DFT results

compound  symmetry  method  result
ordered Cd₀.₈Mg₀.₂Se₀.₂Te₀.₈  I-4m2  PET-OMAD-S (machine-learned potential)  elastic stiffness constant C44 17.47 GPa; ν_H 0.359; isotropic aggregate V_P 3.255 km s⁻¹; S-wave velocity of the polycrystalline material 1.527 km s⁻¹; θ_D from elastic constants 159.9 K
In₂Al₅As₄P₃  R3m  PET-MAD-S 1.6 (machine-learned potential)  elastic stiffness constant C44 33.20 GPa; ν_H 0.267; Vickers hardness H_V from an empirical formula 5.695 GPa; isotropic aggregate V_P 5.556 km s⁻¹; S-wave velocity of the polycrystalline material 3.131 km s⁻¹; θ_D from elastic constants 362.9 K